DFT results

Compound & Symmetry & Functional & Remark & Highest-frequency Γ mode without LO–TO splitting [1/cm] \\
\hline
PbInCl$_3$ & R3c & r2SCAN & without LO-TO splitting & 240 \\
BaEr$_2$Si$_3$O$_{10}$ & P2$_1$/m & r2SCAN & without LO-TO splitting & 1070 \\
AlMoO$_4$ & C2/m & r2SCAN+D4 & without LO-TO splitting & 879 \\
HgAs$_2$O$_6$ & P-31m & r2SCAN & without LO-TO splitting & 736 \\
TbBS3 & Pna21 & r2SCAN & without LO-TO splitting & 881 \\
K$_3$Sc$_2$V$_3$O$_{12}$ & C2/c & r2SCAN & without LO-TO splitting & 968 \\
Sr$_7$ClF$_{13}$ & P-6 & r2SCAN & without LO-TO splitting & 384 \\
Na$_2$Be$_3$O$_4$ & C2 & r2SCAN & without LO-TO splitting & 1005 \\